MoPt2-type Pt2V, +2% (001) biaxial strain / mBEEF / N(E) within ~0.2 eV of E_F: 0.684 states/eV per atom / mean Fermi speed: 4.683 10⁵ m/s / strain-induced change in total energy: 17.88 meV atom⁻¹ / average in-plane stress (tensile positive): 9.467 GPa